Calculated properties

Task: estimate the PW91 result for AgP2 (space group P21/c) (+4.5% shear strain between [001] and [010]).
Answer: strain energy per atom 5.915 meV/atom and shear stress 2.143 GPa

Q: What does GFN1-xTB (tight binding) give for SnSi4C5 (space group R3m) (+1.5% biaxial strain in the (10-10) plane) (remark: doubtful)?
A: The electron effective mass is 0.67 m_e.

Task: estimate the GGA-PBE result for Ga2PSb (space group P-4m2) (+1.2% biaxial strain in the (001) plane).
Answer: strain energy per atom 1.913 meV/atom and mean biaxial stress (tension positive) 1.124 GPa

Task: estimate the PET-OMAD-S (machine-learned potential) result for SrGaSnH (space group P3m1) (on the lattice of SrGaGeH).
Answer: lowest zone-center optical phonon frequency (negative if imaginary) 135.3 cm^-1

Task: estimate the GGA-PBEsol result for baddeleyite (ZrO2) (biaxial ε∥ = +0.8%, (010) plane).
Answer: strain energy per atom 1.036 meV/atom and mean biaxial stress (tension positive) 1.909 GPa

Q: What does LDA give for RuNi2Cu (space group Cmmm) (on the lattice of CoNi2Cu)?
A: The mean nearest-neighbor separation is 2.430 Å and the average Ru-site bond length (12 nearest neighbors) is 2.438 Å.

Task: estimate the AM05 result for Y2Cl3 (space group C2/m) (biaxial ε∥ = +2.4%, (001) plane) (remark: doubtful).
Answer: orientationally averaged effective hole mass (harmonic average) 3.038 m_e

Q: What does r2SCAN+rVV10 give for AlYSc3N5 (space group R3m)?
A: The theoretical electronic band gap is 0.4 eV.

Task: estimate the MACE-MPA-0 (machine-learned potential) result for SrAl2TiO6 (space group P4/mmm).
Answer: elastic stiffness coefficient c44 89.60 GPa, Poisson's ratio from the Hill-averaged bulk and shear moduli 0.261, polycrystalline longitudinal sound velocity 8.311 km s⁻¹, transverse acoustic velocity vT in polycrystalline form 4.723 km s⁻¹ and θD from elastic constants 722.5 K

Task: estimate the PBE+D4 result for Al2CO (space group F-43m) (remark: doubtful: it includes the strain energy of another functional's geometry).
Answer: E_f -1.2 eV per atom

Q: What does revTPSS give for Ni2Cu3 (space group P4/mmm) (remark: doubtful: it includes the strain energy of another functional's geometry)?
A: The E_f is 0.1 eV per atom.

Task: estimate the GGA-PBE result for omega-phase Ti (biaxial ε∥ = -0.8%, (11-20) plane).
Answer: theoretical electronic band gap 0.0 eV
Measurements on unstrained Ti (hexagonal) find a band gap of 0 eV (a metal, no gap).